{"compound": "the reaction AlH2(N(CH3)3)* → AlH2* + N(CH3)3* on Al/Cu-terminated θ-CuAl2(101)", "method": "rev-vdW-DF2", "remark": "this method puts whole depositions too far uphill", "reaction energy (each species adsorbed separately) [eV]": 0.15}
{"compound": "reaction ScI3* + SiH3* → ScI2* + SiH3I* on Sc/Si-terminated ScSi(010) (axes c < a < b)", "method": "r2SCAN+rVV10//rev-vdW-DF2", "remark": "this method puts whole depositions too far uphill; a pose with a barely broken bond is lower", "reaction energy (each species adsorbed separately) [eV]": 1.59}
{"compound": "reaction Si3H8* → SiH3SiH2* + SiH3* on Ni-terminated δ-Ni2Si(100) (axes b < a < c) precovered with 2.9 PF3 per nm²", "system": "surface cell area 1.05 nm²", "method": "RPBE//rev-vdW-DF2", "remark": "not checked against measurements; the layer rearranges into a higher form than its reference, and a lower one may exist; an adsorbate has partly split; it may split as it lands", "reaction energy (each species adsorbed separately) [eV]": -1.18}
{"compound": "decomposition of surface-bound CH3CH2I to surface-bound CH3CHI and H on Ru(0001) with 9.8 coadsorbed CO per nm²", "system": "surface cell area 1.02 nm²", "method": "RPBE//rev-vdW-DF2", "remark": "not checked against measurements; an adsorbed state may be short-lived", "reaction energy (each species adsorbed separately) [eV]": 1.43}
{"compound": "H-terminated Si(100)-(2×1) (one H per dimer atom)", "system": "etch step H(g) → H (on the site's neighbour Si), with the surface's Si-Si parted (the first reaction of H• near the Si-Si back bond of (*Si)2(*SiH)SiH; biaxially strained by -2%), 1.14 nm² surface cell", "method": "rev-vdW-DF2//r2SCAN+rVV10", "remark": "not checked against measurements", "reaction energy (from the separated reactants to the product) [eV]": -1.11}
{"compound": "adsorbed SiH4 reacting with adsorbed Br to give adsorbed SiH3 plus adsorbed HBr on the Si-terminated (10-12) surface of NbSi2 precovered with 6.5 Br per nm²", "system": "surface cell area 1.53 nm²", "method": "RPBE//rev-vdW-DF2", "remark": "not checked against measurements; the surface itself rearranges", "reaction energy (each species adsorbed separately) [eV]": 0.49}
{"compound": "elementary step CH2CCHC* + * → CHCCHC* + H* on Rh(100)", "method": "optB88-vdW//rev-vdW-DF2", "remark": "not checked against measurements", "reaction energy (each species adsorbed separately) [eV]": -0.37}
{"compound": "the reaction Ir(MeCp)(chd)* + O* → Ir(MeCp)* + cyclo[CH(O)CHCH2CH2CHCH]* on Ir(100)", "system": "chd: 1,3-cyclohexadiene", "method": "rev-vdW-DF2", "remark": "this method puts whole depositions too far uphill; an adsorbate's ring lies on the surface, and has nearly left its metal", "reaction energy (each species adsorbed separately) [eV]": -0.73}